First-principles data

Crystal & Space group & System & Theory & Theoretical minimum direct energy gap [eV] \\
\hline
Pd3P2S8 & P-3m1 & sheet, 2 layers & r2SCAN+D3(BJ) & 1.996 \\